Calculated properties

- cation-deficient wurtzite ZnO with 2.08% of cation sites vacant to compensate Y on 4.17% of cation sites, stress-free, one quasi-random Zn45Y2O48 cell: HSE (remark: the same calculation in r2SCAN+rVV10 missed its lab check) high-frequency relative permittivity ε<sub>∞</sub> perpendicular to c 3.70, high-frequency dielectric constant parallel to the c axis 3.76
- cation-deficient wurtzite ZnO with 4.17% of cation sites vacant to compensate Sc on 8.33% of cation sites, stress-free, one quasi-random Zn42Sc4O48 cell: r²SCAN (remark: the same calculation in r2SCAN+rVV10 missed its lab check) high-frequency relative permittivity ε<sub>∞</sub> perpendicular to c 4.08, high-frequency dielectric constant parallel to the c axis 4.13
- wurtzite GaN co-doped with Be (25% of cation sites) and Ge (25% of cation sites), stress-free, one quasi-random Ga24Be12Ge12N48 cell: r2SCAN+rVV10 (remark: this method missed its lab check) high-frequency relative permittivity ε<sub>∞</sub> perpendicular to c 5.27, high-frequency dielectric constant parallel to the c axis 5.44
- wurtzite AlN co-doped with 25% Mg and 25% Zr on the cation sublattice, with the dopants restricted to every other basal plane, stress-free, Al24Mg12Zr12N48 cell: r²SCAN (remark: the same calculation in r2SCAN+rVV10 missed its lab check) high-frequency relative permittivity ε<sub>∞</sub> perpendicular to c 5.36, high-frequency dielectric constant parallel to the c axis 5.52